* MgScS2 (Fd-3m): r2SCAN+rVV10 density 3.17 g/cm³, energy above competing phases 97 meV/atom, cohesive energy 4.87 eV/atom, states at Fermi level 0.43 per eV per atom
* hexagonal N₃Ta₂V (P-62m): r2SCAN density 11.63 g/cm³, energy above competing phases 46 meV/atom, cohesive energy 7.14 eV/atom, states at Fermi level 0.18 per eV per atom
* tetragonal Be₂Os (I4/mmm): r2SCAN density 11.34 g/cm³, cohesive energy 5.34 eV/atom, states at Fermi level 0.522 per eV per atom
* Co2AlGe2 (P3m1): LDA density 7.58 g/cm³, energy above competing phases -5 meV/atom, states at Fermi level 0.33 per eV per atom
* cubic Co₄MgY (F-43m): r2SCAN density 6.70 g/cm³, energy above competing phases 24 meV/atom, cohesive energy 4.19 eV/atom, states at Fermi level 1.08 per eV per atom
* rhombohedral MgO₃Pd (R3c): r2SCAN density 5.75 g/cm³, energy above competing phases 30 meV/atom, cohesive energy 4.34 eV/atom
* triclinic As₂Ge₂S₇ (P-1): r2SCAN density 2.77 g/cm³, energy above competing phases 0 meV/atom, cohesive energy 3.40 eV/atom
* rhombohedral C₈MgSi₈ (R-3m): r2SCAN density 3.18 g/cm³, cohesive energy 6.13 eV/atom
* trigonal B₂BeC₂Mg₂Si (P3m1): r2SCAN density 2.85 g/cm³, energy above competing phases 104 meV/atom, cohesive energy 5.07 eV/atom, states at Fermi level 0.09 per eV per atom
* Hf3Ti2SnB8 (P-6m2): r2SCAN density 9.10 g/cm³, energy above competing phases 29 meV/atom, cohesive energy 6.77 eV/atom, states at Fermi level 0.13 per eV per atom
* Bi2Ge3Se6 (P21): r2SCAN+D4 density 6.23 g/cm³, energy above competing phases 51 meV/atom, states at Fermi level 0.06 per eV per atom
* NaSrMg (Imma): r2SCAN density 2.06 g/cm³, energy above competing phases 66 meV/atom, cohesive energy 1.52 eV/atom, states at Fermi level 0.69 per eV per atom
* NaCa2GdFe4Ti8O24 (Pmm2): r2SCAN+U density 4.87 g/cm³, energy above competing phases 12 meV/atom
* NaDyF4 (P3): r2SCAN density 6.07 g/cm³, energy above competing phases -38 meV/atom
* orthorhombic B₃C₅Li₄ (Pmm2): r2SCAN density 2.27 g/cm³, cohesive energy 5.56 eV/atom, states at Fermi level 0.066 per eV per atom
* tetragonal As₃BaBe₄ (P4/mmm): PBEsol density 4.92 g/cm³, energy above competing phases 131 meV/atom, states at Fermi level 0.20 per eV per atom
* orthorhombic CoO₄RhSr (Pnma): r2SCAN density 6.91 g/cm³, energy above competing phases 70 meV/atom, cohesive energy 5.01 eV/atom
* tetragonal Be₃CoS₄ (I-42m): r2SCAN density 2.88 g/cm³, energy above competing phases 39 meV/atom, cohesive energy 4.50 eV/atom
* cubic Bi₄Nb₆NiTe₁₀ (I-43m): r2SCAN+rVV10 density 9.11 g/cm³, cohesive energy 4.18 eV/atom
* rhombohedral Ir₄Pt (R-3m): r2SCAN density 22.22 g/cm³, energy above competing phases 27 meV/atom, cohesive energy 6.78 eV/atom, states at Fermi level 1.02 per eV per atom
* orthorhombic Mn₂OSrTe₂ (Pmmn): r2SCAN+rVV10 density 5.10 g/cm³, energy above competing phases -4 meV/atom, cohesive energy 4.31 eV/atom
* rhombohedral Be₄C₅Hf₃ (R-3m): r2SCAN density 8.99 g/cm³, energy above competing phases 39 meV/atom, cohesive energy 6.68 eV/atom, states at Fermi level 0.07 per eV per atom
* Ag2MgSnSe4 (I-4): r2SCAN density 5.11 g/cm³, energy above competing phases -6 meV/atom, cohesive energy 3.20 eV/atom
* YCo2Si2 (P4/nmm): r2SCAN density 6.07 g/cm³, energy above competing phases 84 meV/atom, cohesive energy 5.26 eV/atom, states at Fermi level 0.75 per eV per atom